{"formula": "gaseous [V(iPr)4]2", "xc": "ωB97M(2)//PBE0-D3(BJ)", "remark": "a ground state's spin is unsure", "energy of the triplet relative to the singlet [kJ/mol]": 0.0}
{"formula": "gaseous Ru(CO)3", "xc": "r2SCAN-D4//PBE0-D3(BJ)", "energy of the triplet relative to the singlet [kJ/mol]": 33.7}
{"formula": "gaseous Ni(guan)2", "case": "guan: N,N'-diisopropyl-2-dimethylamidoguanidinato", "xc": "ωB97M-V//PBE0-D3(BJ)", "remark": "a ground state's spin is unsure", "energy of the triplet relative to the singlet [kJ/mol]": 15.2}
{"formula": "gaseous Os(PF3)4", "xc": "PBE0-D3(BJ)", "energy of the triplet relative to the singlet [kJ/mol]": 29.9}
{"formula": "gaseous Mo(OMe)4", "xc": "ωB97M-V//PBE0-D3(BJ)", "remark": "a ground state's spin is unsure", "energy of the triplet relative to the singlet [kJ/mol]": 3.0}
{"formula": "gaseous Mo(OtBu)4", "xc": "PBE0-D3(BJ)", "remark": "a ground state's spin is unsure", "energy of the triplet relative to the singlet [kJ/mol]": -6.1}
{"formula": "gaseous Rh(C2H4)(acac)", "case": "acac: acetylacetonate", "xc": "ωB97M-V//ωB97X-D3(BJ)", "energy of the triplet relative to the singlet [kJ/mol]": 33.1}
{"formula": "gaseous RhCl3", "xc": "PBE0-D3(BJ)", "remark": "a ground state's spin is unsure", "energy of the triplet relative to the singlet [kJ/mol]": -13.1, "energy of the quintet relative to the singlet [kJ/mol]": 15.6}
{"formula": "gaseous Co(NH2NH)(CO)3", "xc": "PBE0-D3(BJ)//ωB97X-D3(BJ)", "energy of the triplet relative to the singlet [kJ/mol]": 32.8}
{"formula": "gaseous RuO(dmbd)(CO)2", "case": "dmbd: 2,3-dimethylbutadiene", "xc": "ωB97M-V//ωB97X-D3(BJ)", "energy of the triplet relative to the singlet [kJ/mol]": 0.0}
{"formula": "gaseous RuOF4", "xc": "r2SCAN-D4//PBE0-D3(BJ)", "energy of the triplet relative to the singlet [kJ/mol]": 15.5}
{"formula": "gaseous RhHI2", "xc": "ωB97M-V//PBE0-D3(BJ)", "remark": "a ground state's spin is unsure", "energy of the triplet relative to the singlet [kJ/mol]": 20.7}